Simulation summary

overlayer of HfO2 on (001)-oriented InAs terminated by indium atoms, Hf atom (bonded to 6 O at 2.03 to 2.20 Å; 1.7 Å into the amorphous HfO2 from the interface) in a stack by hybrid DFT (HSE06) (remark: one small model of the interface) -> IAO partial charge on Hf in the ground state 1.58 e
HfO2/Ge(001) stack, Hf atom (bonded to 7 O at 1.91 to 2.29 Å; 1.7 Å into the amorphous HfO2 from the interface) in a stack by hybrid DFT (HSE06) (remark: one small model of the interface) -> IAO partial charge on Hf in the ground state 1.47 e
a-HfO2-coated WS2 monolayer, Hf atom (bonded to 7 O at 2.09 to 2.32 Å; 5.5 Å into the amorphous HfO2 from the interface) in a stack by HSE06 on HSE06+D3(BJ) geometries (remark: one small model of the interface) -> IAO partial charge on Hf in the ground state 1.56 e
non-crystalline HfO2 layer over a non-crystalline SiO2 underlayer, Hf atom (bonded to 5 O at 1.90 to 2.14 Å; 2.4 Å from the defect's centre; 0.6 Å into the amorphous HfO2 from the interface) at an O vacancy (charge +2; 2.7 Å into the amorphous HfO2 from the interface) in a stack by hybrid DFT (HSE06) (remark: one small model of the interface; includes a wider rearrangement of the stack) -> IAO partial charge on Hf in the ground state 1.62 e
(100)-oriented orthorhombic Hf0.5Zr0.5O2 on amorphous SiO2, Hf atom (bonded to 7 O at 2.04 to 2.23 Å; 6.2 Å from the defect's centre; 4.0 Å into the orthorhombic Hf0.5Zr0.5O2 from the interface) at interstitial H (charge +1; 2.2 Å into the orthorhombic Hf0.5Zr0.5O2 from the interface) in a stack by hybrid DFT (HSE06) (remark: one small model of the interface; the alloy is an ordered stand-in) -> IAO partial charge on Hf in the ground state 1.51 e
non-crystalline HfO2 layer over a non-crystalline InGaZn4O7 underlayer, Hf atom (bonded to 5 O at 1.96 to 2.24 Å; 2.1 Å from the defect's centre; 0.6 Å into the amorphous HfO2 from the interface) at an O vacancy with added NH (charge +4; 0.4 Å into the amorphous InGaZn4O7 from the interface) in a stack by hybrid DFT (HSE06) (remark: one small model of the interface; includes a wider rearrangement of the stack; atoms move off their sites; the passivant doesn't stay bonded at the defect) -> IAO partial charge on Hf in the ground state 1.50 e
non-crystalline HfO2 layer over a non-crystalline In3GaZn2O8 underlayer, Hf atom (bonded to 6 O at 2.04 to 2.24 Å and 1 Hf at 3.73 Å; 2.1 Å from the defect's centre; 6.0 Å into the amorphous HfO2 from the interface) at an O vacancy (charge 0; 4.4 Å into the amorphous HfO2 from the interface) in a stack by hybrid DFT (HSE06) (remark: one small model of the interface) -> IAO partial charge on Hf in the ground state 1.26 e
non-crystalline HfO2 layer over a non-crystalline InGaZnO4 underlayer, Hf atom (bonded to 6 O at 2.02 to 2.27 Å and 1 F at 2.19 Å; bonded to the added F; 2.2 Å into the amorphous HfO2 from the interface) at an O vacancy with added 2 F (charge +2; 0.9 Å into the amorphous HfO2 from the interface) in a stack by hybrid DFT (HSE06) (remark: one small model of the interface; includes a wider rearrangement of the stack; atoms move off their sites) -> IAO partial charge on Hf in the ground state 1.52 e